DFT results

According to PBEsol, PtRhRu2 (P3m1) (-2.4% uniaxial strain along [1-100]) has a unit cell dimension a of 2.660 Å, a unit-cell parameter c of 17.57 Å, a crystallographic density Dx of 15.19 g cm⁻³, an average nearest-neighbour interatomic distance of 2.624 Å, a shortest Ru–neighbor distance in the first coordination shell of 2.584 Å and a longest Ru bond length in the first coordination shell of 2.744 Å. At the PBE level, Ti3NbC4 (R-3m) shows a cell volume per atom of 10.5 Å³ per atom. At the LDA level, ordered Hf0.5Ti0.5Si (P2_1/m) shows a density of states within about 0.2 eV of the Fermi energy of 0.294 states/eV per atom. At the WC level, AlRhLi2O4 (P-3m1) shows a computed lowest direct band-gap energy E_dir of 1.267 eV. At the PBE+D4 level, ordered Mg0.5Zn0.5O (P-4m2) shows a cell volume per atom of 12.2 Å³ per atom. At the MACE-MPA-0 (machine-learned potential) level, Ga2InScO6 (Cm) (+2% biaxial strain in the (001) plane) shows an energy difference ΔE with respect to the unstrained lattice of 6.624 meV/atom and a half-trace of the in-plane stress tensor (compression negative) of 4.275 GPa. According to PET-OMat-S (machine-learned potential), TaSiCSn (Pmm2) has a cell volume per atom of 17.1 Å³ per atom. In the lab, PdMn (CuAuI type, P4/mmm) shows an ordered moment of 4.4 μB (for Mn, 298 K, neutron diffraction). According to r²SCAN, PdMn (Pm-3m) has a density of states within about 0.4 eV of the Fermi energy of 0.473 states/eV per atom and a maximum spin magnetic moment on a single atom of 4.037 Bohr magnetons. At the PBE level, SnTiBa2O6 (P4/mmm) shows a unit cell dimension a of 5.794 Å, a unit-cell parameter c of 4.120 Å, a crystallographic density Dx of 6.451 g cm⁻³, an average nearest-neighbour interatomic distance of 2.193 Å, a shortest O–neighbor distance in the first coordination shell of 1.992 Å and a longest O bond length in the first coordination shell of 2.105 Å. According to r²SCAN, Al4NPAs2 (Cm) (+3% biaxial strain in the (001) plane) has a computed lowest direct band-gap energy E_dir of 0.172 eV. According to GW (G₀W₀@PBE), GeSi2O6 (C2) (+1.5% biaxial strain in the (010) plane) has a computed lowest direct band-gap energy E_dir of 7.591 eV. At the MACE-MPA-0 (machine-learned potential) level, NbZr4N5 (I4/mmm) (remark: without LO-TO splitting) shows a highest-frequency Γ mode without LO–TO splitting of 481 cm⁻¹.